{"formula": "monoclinic K2HAsO4·6H2O", "sg": "#9", "xc": "DFT (r2SCAN)", "remark": "signs depend on the cell's orientation", "piezoelectric modulus e31 [C m⁻²]": -0.01, "piezoelectric modulus e32 [C m⁻²]": 0.10, "piezoelectric modulus e33 [C m⁻²]": -0.05, "piezoelectric modulus e35 [C m⁻²]": 0.12}
{"formula": "cubic Mn4Be3Si3O12S", "sg": "#218", "xc": "r2SCAN+U and HSE06", "remark": "signs depend on the cell's orientation", "piezoelectric modulus e14 [C m⁻²]": 0.17}
{"formula": "orthorhombic K3SbS4", "xc": "r2SCAN+rVV10 and r2SCAN", "remark": "signs depend on the cell's orientation", "piezoelectric modulus e15 [C m⁻²]": -0.44, "piezoelectric modulus e24 [C m⁻²]": 0.22, "piezoelectric modulus e31 [C m⁻²]": -0.31, "piezoelectric modulus e32 [C m⁻²]": 0.14, "piezoelectric modulus e33 [C m⁻²]": 0.04}
{"formula": "tetragonal PtFeHf2Sb2", "sg": "#122", "xc": "DFT (r2SCAN)", "remark": "signs depend on the cell's orientation", "piezoelectric modulus e14 [C m⁻²]": 0.27, "piezoelectric modulus e36 [C m⁻²]": 0.54}
{"formula": "triclinic Mo2La2O9", "sg": "#1", "xc": "DFT (r2SCAN)", "remark": "signs depend on the cell's orientation", "piezoelectric modulus e31 [C m⁻²]": -0.38, "piezoelectric modulus e32 [C m⁻²]": 0.37, "piezoelectric modulus e33 [C m⁻²]": 0.60, "piezoelectric modulus e34 [C m⁻²]": 0.06, "piezoelectric modulus e35 [C m⁻²]": -0.29, "piezoelectric modulus e36 [C m⁻²]": 0.21}
{"formula": "tetragonal Ga2SeS2", "sg": "#109", "xc": "r2SCAN+rVV10 and r2SCAN", "remark": "signs depend on the cell's orientation", "piezoelectric modulus e15 [C m⁻²]": -0.08, "piezoelectric modulus e31 [C m⁻²]": -0.13, "piezoelectric modulus e33 [C m⁻²]": 0.07}
{"formula": "orthorhombic Ca3P4", "sg": "#43", "xc": "DFT (r2SCAN)", "remark": "signs depend on the cell's orientation", "piezoelectric modulus e15 [C m⁻²]": -0.10, "piezoelectric modulus e24 [C m⁻²]": 0.13, "piezoelectric modulus e31 [C m⁻²]": -0.11, "piezoelectric modulus e32 [C m⁻²]": -0.06, "piezoelectric modulus e33 [C m⁻²]": -0.26}
{"formula": "orthorhombic Ga2Se3", "xc": "r2SCAN+rVV10 and r2SCAN", "remark": "signs depend on the cell's orientation", "piezoelectric modulus e15 [C m⁻²]": 0.21, "piezoelectric modulus e24 [C m⁻²]": 0.22, "piezoelectric modulus e31 [C m⁻²]": 0.12, "piezoelectric modulus e32 [C m⁻²]": 0.10, "piezoelectric modulus e33 [C m⁻²]": 0.03}
{"formula": "triclinic CuAg2AsO4", "sg": "#1", "xc": "DFT (r2SCAN)", "remark": "signs depend on the cell's orientation", "piezoelectric modulus e21 [C m⁻²]": -0.29, "piezoelectric modulus e22 [C m⁻²]": 0.12, "piezoelectric modulus e23 [C m⁻²]": 0.08, "piezoelectric modulus e24 [C m⁻²]": 0.01, "piezoelectric modulus e25 [C m⁻²]": 0.28, "piezoelectric modulus e26 [C m⁻²]": -0.11}
{"formula": "monoclinic Mg2MoO7Se", "sg": "#4", "xc": "DFT (r2SCAN)", "remark": "signs depend on the cell's orientation", "piezoelectric modulus e34 [C m⁻²]": 0.05, "piezoelectric modulus e36 [C m⁻²]": -0.09}
{"formula": "Be2SnGeP4", "sg": "I-4", "xc": "DFT (r2SCAN)", "remark": "signs depend on the cell's orientation", "piezoelectric modulus e14 [C m⁻²]": -0.09, "piezoelectric modulus e15 [C m⁻²]": -0.01, "piezoelectric modulus e31 [C m⁻²]": -0.02, "piezoelectric modulus e36 [C m⁻²]": -0.08}
{"formula": "Ag2MnSnS4", "sg": "Pmn21", "xc": "r2SCAN and PBEsol+U", "remark": "signs depend on the cell's orientation", "piezoelectric modulus e15 [C m⁻²]": 0.14, "piezoelectric modulus e24 [C m⁻²]": 0.20, "piezoelectric modulus e31 [C m⁻²]": 0.19, "piezoelectric modulus e32 [C m⁻²]": 0.20, "piezoelectric modulus e33 [C m⁻²]": -0.36}